DFT results

DFT (r2SCAN) predicts that Gd3Ni7B2 (P63/mmc) (remark: the magnetic order is undecided) has a largest atom-resolved magnetic moment of 7.12 Bohr magnetons, a magnetization of 0.53 T, a Fermi-level spin polarization magnitude of 9 % and an energy of the lowest non-ferromagnetic order relative to the ferromagnetic state of -4 meV per magnetic atom. Experiment gives Gd3Ni7B2 (P63/mmc) a saturation moment per atom of 1.74 μB (4.2 K, at 7 T).

r2SCAN+rVV10 predicts that the (10-10) surface of Zr6CoAs2 (P-62m) (no spin) has a surface energy γ of 1.86 J/m^2.

DFT (r2SCAN) gives a (11-2) slab of yttrium nickelate (YNiO3) (Pnma, orthorhombic) a surface energy γ of 1.46 J/m^2.

r2SCAN+rVV10 predicts that Ca2Pd2Si (C2/c, monoclinic) has a bulk elastic modulus of 73 GPa.

DFT (r2SCAN) predicts that Sr4RhPt (C2/c, monoclinic) has a calculated density of 5.54 g cm⁻³, a formation energy with respect to competing phases of 11 meV atom⁻¹, a cohesive energy (E_coh) of 3.50 eV per atom and a N(E_F) of 0.44 per eV per atom.

r2SCAN+rVV10 gives Bi7PtSb24Se48 (P1, triclinic) a calculated density of 6.13 g cm⁻³, a formation energy with respect to competing phases of 42 meV atom⁻¹, a cohesive energy (E_coh) of 3.05 eV per atom and a N(E_F) of 0.15 per eV per atom.

r2SCAN+D4 gives Tb2CBr2 (R-3m, rhombohedral) (remark: 4f moments left out) a total magnetic moment per atom of 0.00 μB/atom.

DFT (r2SCAN) predicts that the (211) cubic perovskite strontium metasilicate surface has an E_vac − E_VBM of 6.03 eV.